Crystal & Symmetry & Theory & ΔE_f [eV atom⁻¹] & lab value \\
\hline
NbAg & R-3m & PBE+rVV10L & 0.3 & - \\
4H-ZnS & P63mc & PET-MAD-S 1.6 (machine-learned potential) & -1.0 & ZnS (phase not stated): formation enthalpy = -206 kJ/mol (298 K) \\
Li2TaNbSe6 & R3 & SevenNet-0 (machine-learned potential) & -0.8 & - \\
antiperovskite La3InN & Pm-3m & SevenNet-l3i5 (machine-learned potential) & -0.9 & - \\
CoNiCuAl3 & Pm & MACE-MPA-0 (machine-learned potential) & -0.5 & - \\
RuFe2Pt & P4/mmm & PET-OMat-S (machine-learned potential) & 0.0 & - \\
CuNi3In2 & P-6m2 & PBE & 0.0 & - \\
Hg6S5Se & P3m1 & LDA & -0.3 & - \\
Sn3SeTe2 & I4/mmm & PET-OMAD-S (machine-learned potential) & -0.3 & - \\
Sr3NiFe2O6 & P4/mmm & PBE & -1.9 & - \\
LaSc6AlN8 & Pmm2 & MACE-MPA-0 (machine-learned potential) & -1.6 & - \\
Li4ScNbN4 & P2/m & PBEsol & -1.1 & - \\